Computed values

| Formula | Space group | Functional | Result | observed |
|---|---|---|---|---|
| Ba$_{3}$In$_{2}$MoO$_{9}$ | P$\bar{3}$m1 | r2SCAN meta-GGA | compression modulus 141 GPa | - |
| TlInGeF$_{6}$ | P3m1 | r2SCAN meta-GGA | electron DOS mass m$_{de}$ 0.87 mₑ; N$_{c}$ at room temperature 2.1e+19 cm⁻³; energy separation to the next conduction band 1.60 eV; hole effective mass m$_{p}$* 3.1 mₑ; effective hole mass for density of states calculations 6.2 mₑ; hole effective density of states (Nv) at room temperature 3.9e+20 cm⁻³ | - |
| Ti$_{2}$CoNi | P4/mmm | r2SCAN meta-GGA | ε$_{2}$^inter(3 eV) 26; ε$_{2}$^inter(5 eV) 12 | - |
| Nb$_{11}$Ru | Immm | r2SCAN meta-GGA | compression modulus 186 GPa | - |
| NbV$_{3}$Mo | C2/m | r2SCAN meta-GGA | formation energy per atom -0.02 eV atom⁻¹ | - |
| Ti$_{2}$MnSi$_{2}$ | P4/mbm | r2SCAN meta-GGA | elastic stiffness C11 254 GPa; elastic stiffness C12 41.4 GPa; elastic stiffness C13 106 GPa; elastic stiffness C33 200 GPa; elastic stiffness C44 137 GPa; elastic stiffness C66 115 GPa | - |
| SmPdTl | P$\bar{6}$2m | r2SCAN meta-GGA | formation energy per atom -0.74 eV atom⁻¹ | - |
| ZrMnNi$_{4}$ | F$\bar{4}$3m | r2SCAN meta-GGA | Zr 4d PDOS at E$_{F}$ (states/eV/Zr atom) 0.48; Mn 3d PDOS at E$_{F}$ (states/eV/Mn atom) 0.46; Ni 3d PDOS at E$_{F}$ (states/eV/Ni atom) 0.48 | - |
| Rb2Sr2US6 | C2/m | HSE06 hybrid DFT | computed minimum direct energy gap 2.44 eV; computed band gap in the presence of spin-orbit coupling 2.23 eV; computed spin-orbit-corrected direct band-gap energy 2.24 eV | - |
| Na$_{3}$Zn$_{2}$NiF$_{9}$ | P$\bar{3}$m1 | HSE06 hybrid DFT | computed band gap 5.45 eV | - |
| Ag$_{2}$HgTcF$_{8}$ | P2/m | r2SCAN meta-GGA | V/N 15.8 A^3/atom | - |
| CaNi$_{2}$Ge | P6$_{3}$/mmc | r2SCAN meta-GGA | density of electronic states at ε$_{F}$ 0.54 per eV per atom | - |
| Rb$_{3}$IO$_{4}$ | Imm2 | r2SCAN meta-GGA | electron DOS mass m$_{de}$ 3.2 mₑ; N$_{c}$ at room temperature 1.4e+20 cm⁻³; energy separation to the next conduction band 1.57 eV; hole effective mass m$_{p}$* 3.0 mₑ; effective hole mass for density of states calculations 9.3 mₑ; hole effective density of states (Nv) at room temperature 7.1e+20 cm⁻³ | - |
| GeN4H10F6 | P21/c | r²SCAN+rVV10 | shear modulus G 17.0 GPa; Young modulus 42.8 GPa; Poisson's ratio 0.26; calculated density 2.59 g/cm³; bulk modulus B 28.5 GPa; universal anisotropy factor A$_{U}$ 0.62 | GeN4H10F6 (monoclinic): density 2.406 g/cm³ |
| YbHf$_{2}$Ir$_{3}$ | P4/mmm | r2SCAN meta-GGA | Yb-projected spin moment magnitude from a calculation with spin-orbit coupling 0.21 μB | - |
| Cs$_{3}$Au$_{2}$Br | Immm | r2SCAN meta-GGA | splitting of the top two valence bands 0.10 eV | - |
| VO2(M1) | P21/c | r²SCAN+U | V 3d PDOS per atom integrated over occupied states 2.9; V 3d-band center vs. VBM (occupied states) -3.47 eV; O 2p PDOS per atom integrated over occupied states 4.9; O 2p-band center vs. VBM (occupied states) -3.85 eV | - |
| SrRhPdSi2 | I-4m2 | r2SCAN meta-GGA | reflectivity for light of wavelength 450 nm 32 %; reflectivity for light of wavelength 550 nm 46 %; reflectivity for light of wavelength 633 nm 54 %; reflectivity for light of wavelength 650 nm 56 % | - |
| Ba$_{2}$MgAu$_{4}$Ge$_{3}$ | P$\bar{4}$m2 | r2SCAN meta-GGA | average interband contribution to Im(ε) in the 800–2500 nm range 26 | - |
| Y$_{3}$NiPt$_{2}$Pb$_{3}$ | P$\bar{6}$2m | r2SCAN meta-GGA | Pb 6s PDOS per atom integrated over occupied states 1.5; mean energy of the filled lead 6s states measured from the Fermi level -9.23 eV; Pb 6p PDOS per atom integrated over occupied states 2.9; mean energy of the filled lead 6p states measured from the Fermi level -3.03 eV | - |
| CsK$_{2}$V$_{3}$F$_{12}$ | P$\bar{1}$ | HSE06 hybrid DFT | computed minimum direct energy gap 3.33 eV | - |
| Ti$_{8}$FeGa$_{2}$ | Immm | r2SCAN meta-GGA | net magnetic moment μ 0.00 Bohr magnetons per atom | - |
| MgH$_{4}$S$_{2}$Cl$_{2}$ | C2/m | r²SCAN+rVV10 shifted to the HSE06 gap | direct absorption edge (α = 1 μm⁻¹) 5.76 eV; computed excess of the optical onset over the energy gap 0.91 eV; direct absorption edge (α = 10 μm⁻¹) 6.77 eV; absorption coefficient at 589 nm from direct transitions 0.00 per μm; theoretical maximum power conversion efficiency of a 0.5 μm thick solar cell from direct absorption 0.0 % | - |
| Ca3Ru2Ge4 | C2/m | r2SCAN meta-GGA | reflectivity for light of wavelength 450 nm 47 %; reflectivity for light of wavelength 550 nm 43 %; reflectivity for light of wavelength 633 nm 45 %; reflectivity for light of wavelength 650 nm 46 % | - |